r2SCAN gives YAgO$_2$ (R$\bar{3}$m, #166) a ρ of 5.76 g/cm3, an energy relative to the most stable decomposition products of -6 meV per atom and a cohesive energy of 5.65 eV per atom.
r2SCAN+rVV10 predicts that YZn12 (I4/mmm) has a ρ of 7.50 g/cm3, an energy relative to the most stable decomposition products of 0 meV per atom, a cohesive energy of 2.11 eV per atom and a density of states at the Fermi level of 0.18 per eV per atom.
vdW-DF-cx predicts that GeSiBr (P-3m1) has a ρ of 3.86 g/cm3 and an energy relative to the most stable decomposition products of 40 meV per atom.
r2SCAN+rVV10 predicts that delta-Ti3Hg (Pm-3m) has a ρ of 8.03 g/cm3, an energy relative to the most stable decomposition products of 39 meV per atom, a cohesive energy of 4.00 eV per atom and a density of states at the Fermi level of 0.60 per eV per atom.
r2SCAN gives CaPO$_3$F (P$\bar{3}$m1, #164) a ρ of 2.66 g/cm3 and a cohesive energy of 5.54 eV per atom.
r2SCAN gives K$_2$ZrV$_2$O$_8$ (P$\bar{3}$, #147) a ρ of 2.85 g/cm3, an energy relative to the most stable decomposition products of 13 meV per atom and a cohesive energy of 5.84 eV per atom.
r2SCAN gives TiCrC$_2$ (R$\bar{3}$m, #166) a ρ of 5.45 g/cm3, an energy relative to the most stable decomposition products of 67 meV per atom, a cohesive energy of 6.27 eV per atom and a density of states at the Fermi level of 0.49 per eV per atom.
r2SCAN+rVV10 gives TlAg$_3$TiSe$_4$ (P$\bar{4}$3m, #215) a ρ of 5.85 g/cm3, an energy relative to the most stable decomposition products of 42 meV per atom and a cohesive energy of 3.60 eV per atom.
r2SCAN gives Ag$_7$BiO$_8$ (Fm$\bar{3}$m, #225) a ρ of 8.67 g/cm3, an energy relative to the most stable decomposition products of 87 meV per atom, a cohesive energy of 3.07 eV per atom and a density of states at the Fermi level of 0.56 per eV per atom.
r2SCAN predicts that K$_2$UZrO$_6$ (Fm$\bar{3}$m, #225) has a ρ of 5.68 g/cm3, an energy relative to the most stable decomposition products of -4 meV per atom and a cohesive energy of 6.11 eV per atom.
r2SCAN+rVV10 predicts that Bi$_2$TeO$_4$Br$_2$ (I4/mmm, #139) has a ρ of 7.84 g/cm3, an energy relative to the most stable decomposition products of 145 meV per atom and a cohesive energy of 3.53 eV per atom.
optB86b-vdW predicts that Na$_2$PbSeBr$_2$ (I4/mmm, #139) has a ρ of 4.90 g/cm3 and an energy relative to the most stable decomposition products of 56 meV per atom.
r2SCAN+U gives Rb$_2$LiCoF$_6$ (P$\bar{3}$m1, #164) a ρ of 4.01 g/cm3 and an energy relative to the most stable decomposition products of 12 meV per atom.
r2SCAN gives CsCl-type LuCu a ρ of 10.42 g/cm3, an energy relative to the most stable decomposition products of -49 meV per atom, a cohesive energy of 4.39 eV per atom and a density of states at the Fermi level of 0.47 per eV per atom.
r2SCAN+rVV10 gives RbKO (R-3m) a ρ of 3.37 g/cm3 and a cohesive energy of 2.70 eV per atom.
r2SCAN+rVV10 gives Cs$_3$AlGe$_2$O$_7$ (C2/c, #15) a ρ of 4.54 g/cm3, an energy relative to the most stable decomposition products of -24 meV per atom and a cohesive energy of 4.91 eV per atom.
r2SCAN predicts that LaZn$_2$As$_2$ (P$\bar{3}$m1, #164) has a ρ of 6.33 g/cm3, an energy relative to the most stable decomposition products of 71 meV per atom, a cohesive energy of 3.33 eV per atom and a density of states at the Fermi level of 0.34 per eV per atom.
PBEsol predicts that Sc3Ti2Sb3 (P63/mcm) has a ρ of 6.10 g/cm3 and a density of states at the Fermi level of 0.54 per eV per atom.
r2SCAN gives SrTl$_3$ (P6$_3$/mmc, #194) a ρ of 9.61 g/cm3, an energy relative to the most stable decomposition products of 18 meV per atom, a cohesive energy of 2.33 eV per atom and a density of states at the Fermi level of 0.61 per eV per atom.
r2SCAN+rVV10 predicts that NaCoP2S6 (P312) has a ρ of 2.77 g/cm3, an energy relative to the most stable decomposition products of 46 meV per atom and a cohesive energy of 3.68 eV per atom.
rev-vdW-DF2 predicts that Sn2SI2 (R-3m) has a ρ of 5.19 g/cm3 and an energy relative to the most stable decomposition products of 36 meV per atom. When Sn2SI2 (α, monoclinic) is measured, the density is 5.08 g/cm³ (X-ray density).
r2SCAN gives SmSF (P4/nmm, #129) a ρ of 6.45 g/cm3 and an energy relative to the most stable decomposition products of -48 meV per atom. Experiment gives it a density of 6.49 g/cm³ (tetragonal PbFCl type, X-ray density).
PBEsol gives Y$_3$ZnCl$_3$ (Pm$\bar{3}$m, #221) a ρ of 4.30 g/cm3 and a density of states at the Fermi level of 0.13 per eV per atom.
r2SCAN predicts that CdHfO3 (R3c) has a ρ of 8.82 g/cm3, an energy relative to the most stable decomposition products of 19 meV per atom and a cohesive energy of 5.96 eV per atom.
r2SCAN predicts that FeSbS (P2$_1$/c, #14) has a ρ of 7.05 g/cm3, an energy relative to the most stable decomposition products of 114 meV per atom and a cohesive energy of 3.64 eV per atom. In the lab, FeSbS (P21/c) shows a density of 6.72 g/cm³ (gudmundite).
r2SCAN gives HgIn$_2$Ga (R$\bar{3}$m, #166) a ρ of 8.59 g/cm3, a cohesive energy of 1.99 eV per atom and a density of states at the Fermi level of 0.385 per eV per atom.
r2SCAN predicts that BaMg$_4$ (I4/mmm, #139) has a ρ of 2.42 g/cm3, an energy relative to the most stable decomposition products of 109 meV per atom, a cohesive energy of 1.75 eV per atom and a density of states at the Fermi level of 0.79 per eV per atom.
r2SCAN predicts that Os$_2$Pt (P$\bar{3}$m1, #164) has a ρ of 22.07 g/cm3, an energy relative to the most stable decomposition products of 9 meV per atom, a cohesive energy of 7.30 eV per atom and a density of states at the Fermi level of 0.80 per eV per atom.
r2SCAN predicts that Zn$_2$NI (I$\bar{4}$2d, #122) has a ρ of 5.76 g/cm3 and a cohesive energy of 2.57 eV per atom.
HSE06 predicts that BiInTe$_2$ (R$\bar{3}$m, #166) has a ρ of 7.12 g/cm3 and an energy relative to the most stable decomposition products of 63 meV per atom.
r2SCAN predicts that NiSi$_5$P$_3$ (F222, #22) has a ρ of 2.96 g/cm3, an energy relative to the most stable decomposition products of 94 meV per atom, a cohesive energy of 4.38 eV per atom and a density of states at the Fermi level of 0.21 per eV per atom.
r2SCAN+rVV10 predicts that SrHf$_2$Se$_4$ (P2/m, #10) has a ρ of 7.04 g/cm3, an energy relative to the most stable decomposition products of 76 meV per atom, a cohesive energy of 5.39 eV per atom and a density of states at the Fermi level of 0.38 per eV per atom.